First-principles data

bare TiN(100) slab, reaction RuCp2 → C10H9Ru* + H* (by C-H scission, on the surface's metal atoms; RuCp2 = bis(cyclopentadienyl)ruthenium) at a full inhibitor layer of aniline (bound by aniline → C6H6N* + ½ H2; 4.5 per nm²), less one molecule per cell,, 1.78 nm² supercell, gas pressure 10 Pa; transition-state theory on optB88-vdW//r²SCAN+rVV10 (remark: not checked against measurements; an unconfirmed saddle; assumes that the H is carried off; other bonds change too; with estimated vibrations); log10 of the net rate per site in s⁻¹ at 150 °C, for this reaction in the absence of competing ones: -0.7; log10 of the net rate per site in s⁻¹ at 250 °C, for this reaction in the absence of competing ones: 1.8; log10 of the net rate per site in s⁻¹ at 350 °C, for this reaction in the absence of competing ones: 2.7